Calculated properties

We ran DFT (r2SCAN) on MoMnRuZn [F-43m] (on the lattice of MoMnFeZn) and found that its net magnetic moment is 0.79 μB per atom.